Task: estimate the harmonic transition-state theory on rev-vdW-DF2 result for SiCl3OC(CH3)(CHC(CH3)(O))(a) → acac(a) + SiCl3(a) on CoSi (100) with Co/Si termination (acac: acetylacetonate) (remark: this method missed its lab check on barriers; only an estimate, as no saddle converged).
Answer: log10 of the reverse rate constant in s⁻¹ at 300 °C, per site at unit coverages 1.8 and log10 of the probability of reaction per surface impingement from the gas at 300 °C 0.0

Task: estimate the harmonic transition-state theory on optB88-vdW//rev-vdW-DF2 result for the reaction Si2H6* → 2 SiH3* on Mo(110) precovered with 2.9 (CH3)3CN per nm² (1.75 nm² cell) (remark: the same calculation in rev-vdW-DF2 missed its lab check on clean surfaces' barriers; an adsorbed state may be short-lived; the path may rise further; only an estimate, as no saddle converged).
Answer: log10 of the reverse rate constant in s⁻¹ at 300 °C, per site at unit coverages -18.7

Q: What does harmonic transition-state theory on RPBE//rev-vdW-DF2 give for the reaction H2* + Cl* → HCl* + H* on Al-terminated θ-CuAl2(001) precovered with 9.6 Cl per nm² (in-plane cell area 1.46 nm²) (remark: the surface itself rearranges; the layer has a lower arrangement that the search missed; the barrier may be too high, as the path starts above the reactants' lowest state; may include a further rebuilding of the surface)?
A: The log10 of the reverse rate constant in s⁻¹ at 300 °C, per site at unit coverages is 1.0.

Task: estimate the harmonic transition-state theory on r2SCAN+rVV10//rev-vdW-DF2 result for the surface reaction HI(ads) → H(ads) + I(ads) on hexagonal MoSi2(10-11) with Si termination (remark: the same calculation in rev-vdW-DF2 missed its lab check on barriers; the surface itself rearranges).
Answer: log10 of the reverse rate constant in s⁻¹ at 300 °C, per site at unit coverages -3.8

Task: estimate the harmonic transition-state theory on RPBE//rev-vdW-DF2 result for *Al(CH3)2Cl + *TaCl5 → *Al(CH3)2Cl2 + *TaCl4 on Al-terminated Al3Ta(110) (remark: the program warned about an electronic state; further bonds break past the saddle).
Answer: log10 of the reverse rate constant in s⁻¹ at 300 °C, per site at unit coverages -3.6

Q: What does harmonic transition-state theory on optB88-vdW//rev-vdW-DF2 give for the bimolecular surface reaction of RuF5 and BH2 adsorbates to RuF4 and BH2F adsorbates on the (0001) face of ruthenium (remark: the same calculation in rev-vdW-DF2 missed its lab check on barriers; a bond is so stretched that an adsorbate may be little more than its pieces; further bonds break past the saddle)?
A: The log10 of the reverse rate constant in s⁻¹ at 300 °C, per site at unit coverages is -4.2.

Task: estimate the harmonic transition-state theory on optB88-vdW//rev-vdW-DF2 result for the reaction NbH3Cp2* → NbH3(Cp)* + (Cp)* on Si-terminated NbSi2(10-12) (remark: the same calculation in rev-vdW-DF2 missed its lab check on barriers; the surface itself rearranges).
Answer: log10 of the reverse rate constant in s⁻¹ at 300 °C, per site at unit coverages -2.8

Q: What does harmonic transition-state theory on optB88-vdW//rev-vdW-DF2 give for cleavage of adsorbed SiH into coadsorbed H and Si on an Rh(211) surface with a preexisting Si coverage of 20.6 nm⁻² (in-plane cell area 1.07 nm²) (remark: the same calculation in rev-vdW-DF2 missed its lab check on clean surfaces' barriers; the surface itself rearranges; the layer rearranges into a lower form than its reference; an adsorbed state may be short-lived; the layer has a lower arrangement that the search missed; the barrier may be too high, as the path starts above the reactants' lowest state; counts from the reactant's rearranged layer; the top may be too high, as its layer is in a higher form than the reactant's; a lower path, on which other bonds change too, may exist)?
A: The log10 of the reverse rate constant in s⁻¹ at 300 °C, per site at unit coverages is 3.6.

Q: What does harmonic transition-state theory on RPBE//rev-vdW-DF2 give for the reaction Al(CH3)3Cl* + TiCpCl2* → Ti(CH3)CpCl2* + Al(CH3)2Cl* on Al-terminated γ-TiAl(110) (remark: may include the slab's own magnetism; only an estimate, as no saddle converged)?
A: The log10 of the reverse rate constant in s⁻¹ at 300 °C, per site at unit coverages is 10.5.

Task: estimate the harmonic transition-state theory on RPBE//rev-vdW-DF2 result for the decomposition of CH3Cl* into CH3* and Cl* over Ni/Si-terminated NiSi(010) (lattice constants ordered b < a < c).
Answer: log10 of the reverse rate constant in s⁻¹ at 300 °C, per site at unit coverages -7.6 and log10 of the probability of reaction per surface impingement from the gas at 300 °C -8.3

Q: What does harmonic transition-state theory on rev-vdW-DF2 give for decomposition of adsorbed AlH(CH3)Cl to adsorbed AlHCl and adsorbed CH3 on Al/Rh-terminated RhAl(110) (remark: this method missed its lab check on barriers; a bond is so stretched that an adsorbate may be little more than its pieces)?
A: The log10 of the reverse rate constant in s⁻¹ at 300 °C, per site at unit coverages is 8.8.

Q: What does harmonic transition-state theory on optB88-vdW//rev-vdW-DF2 give for the reaction Al(N(CH3)2)* + H* → Al* + HN(CH3)2* on Al-terminated Al3Ti(110) (remark: the same calculation in rev-vdW-DF2 missed its lab check on barriers; the saddle is only one stage's, and another may be higher; DFT didn't follow the whole path)?
A: The log10 of the reverse rate constant in s⁻¹ at 300 °C, per site at unit coverages is 3.7.

Task: estimate the harmonic transition-state theory on RPBE//rev-vdW-DF2 result for acac(ads) + H2O2(ads) → Hacac(ads) + OOH(ads) on Ir(111) (Hacac: acetylacetone (enol), acac: acetylacetonate) (remark: a lower minimum than the products' lies just after the saddle).
Answer: log10 of the reverse rate constant in s⁻¹ at 300 °C, per site at unit coverages 12.9

Q: What does harmonic transition-state theory on RPBE//rev-vdW-DF2 give for cleavage of fluorine from surface-bound SiF3N(CH3)2, with SiF2N(CH3)2 and F both staying adsorbed, on CoSi2(111) terminated by silicon (remark: the saddle is mainly another motion than the bond's breaking)?
A: The log10 of the reverse rate constant in s⁻¹ at 300 °C, per site at unit coverages is 1.0 and the log10 of the probability of reaction per surface impingement from the gas at 300 °C is -17.0.

Task: estimate the harmonic transition-state theory on optB88-vdW//rev-vdW-DF2 result for the loss of one B atom from adsorbed BBB to the Al/Ni-terminated NiAl(110) surface, leaving B2* and B* (remark: the same calculation in rev-vdW-DF2 missed its lab check on barriers; the surface itself rearranges; the saddle has no imaginary mode on a rigid slab).
Answer: log10 of the reverse rate constant in s⁻¹ at 300 °C, per site at unit coverages 3.8

Q: What does harmonic transition-state theory on rev-vdW-DF2 give for *SiHCl → *SiH + *Cl on t-WSi2(112) (tetragonal phase, Si-terminated) (remark: this method missed its lab check on barriers; a lower minimum than the products' lies just after the saddle)?
A: The log10 of the reverse rate constant in s⁻¹ at 300 °C, per site at unit coverages is 7.6.

Q: What does harmonic transition-state theory on RPBE//rev-vdW-DF2 give for the reaction I2* → 2 I* on Ni-terminated δ-Ni2Si(100) (axes b < a < c) (remark: the saddle is mainly another motion than the bond's breaking; a reactant or product has no intact minimum)?
A: The log10 of the reverse rate constant in s⁻¹ at 300 °C, per site at unit coverages is -6.5.

Task: estimate the harmonic transition-state theory on r2SCAN+rVV10//rev-vdW-DF2 result for SiCl3OC(CH3)(CHC(CH3)(O))_ad → acac_ad + SiCl3_ad on NiSi2(111) (Si termination) (acac: acetylacetonate) (remark: the same calculation in rev-vdW-DF2 missed its lab check on barriers; only an estimate, as no saddle converged).
Answer: log10 of the reverse rate constant in s⁻¹ at 300 °C, per site at unit coverages -2.0 and log10 of the probability of reaction per surface impingement from the gas at 300 °C -2.3

Task: estimate the harmonic transition-state theory on optB88-vdW//rev-vdW-DF2 result for the step SiH4* + Cl* → SiH3* + HCl* on the Si-terminated (111) facet of the C54 phase of TiSi2 (remark: the same calculation in rev-vdW-DF2 missed its lab check on barriers).
Answer: log10 of the reverse rate constant in s⁻¹ at 300 °C, per site at unit coverages 9.2

Task: estimate the harmonic transition-state theory on optB88-vdW//rev-vdW-DF2 result for the loss of one H atom from adsorbed AlH(CH3) to the Al/Co-terminated CoAl(110) surface, leaving Al(CH3)* and H* (remark: the same calculation in rev-vdW-DF2 missed its lab check on barriers).
Answer: log10 of the reverse rate constant in s⁻¹ at 300 °C, per site at unit coverages 12.0

Task: estimate the harmonic transition-state theory on rev-vdW-DF2 result for the surface reaction MoF5_ads + H_ads → MoF4_ads + HF_ads on Si-terminated Mo3Si(110) (remark: this method missed its lab check on barriers; a bond is so stretched that an adsorbate may be little more than its pieces; a lower path, on which other bonds change too, may exist; a lower minimum than the products' lies just after the saddle).
Answer: log10 of the reverse rate constant in s⁻¹ at 300 °C, per site at unit coverages 4.4

Q: What does harmonic transition-state theory on r2SCAN+rVV10//rev-vdW-DF2 give for MoO(NH3)Cl4_ads → MoOCl4_ads + NH3_ads on Mo2N(001) (β phase, Mo/N surface termination) (remark: the same calculation in rev-vdW-DF2 missed its lab check on barriers; the program warned about an electronic state; only an estimate, as no saddle converged; further bonds break past the saddle)?
A: The log10 of the reverse rate constant in s⁻¹ at 300 °C, per site at unit coverages is -2.2.

Task: estimate the harmonic transition-state theory on r2SCAN+rVV10//rev-vdW-DF2 result for the elementary step Ta(NH2)Cl4* → Ta(HCl)(NH)Cl3* on the N termination of ε-TaN(10-11) (remark: the same calculation in rev-vdW-DF2 missed its lab check on barriers; the barrier may be far too high, as the path may not begin at the reactant's lowest pose).
Answer: log10(k_−1/s⁻¹), reverse step, T = 300 °C 9.1